| Crystal | Symmetry | Method | Remark | Result |
|---|---|---|---|---|
| Nb2AuCuSi4 | P-4m2 | PET-MAD-S 1.6 (machine-learned potential) | - | elastic modulus C44 83.75 GPa |
| ordered Hf0.75Zr0.25O2 | Pmm2 | r2SCAN | doubtful: the result may have an error that comes from the set-up or the analysis | m_e* 1.09 m0 |